Computed values

Calculations on the neutral Ti vacancy (site 3 of 7) in WTi7Si5Ge3 in #6 (32-atom supercell) with HSE03 yield a near-Fermi-level density of states (DOS, window half-width ≈ 0.4 eV) of 0.454 states/eV per atom.
With hybrid DFT (HSE06), we obtain for a (0 1 0) slab of Zr-Co compound Zr4Co in #72 (t_film = 12.6 Å) a vacuum work function of 3.48 eV.